Simulation summary

CsRbLi2S2 (P4mm) | HSE | E_form: -1.28 eV per atom
Ag2HgPbTe4 (I-42m) | SevenNet-l3i5 (machine-learned potential) | wavenumber of the lowest-lying optical phonon at the Brillouin zone centre (negative if imaginary): 25.49 1/cm
Sr3In2O5Se (P4/mmm) | HSE12s | electron effective mass: 0.25 m₀
ordered PbS0.5Se0.5 (I41/amd, tetragonal), at a pressure of 3 GPa | AM05 (remark: without LO-TO splitting) | highest phonon wavenumber at q = 0 (without LO–TO splitting): 195 1/cm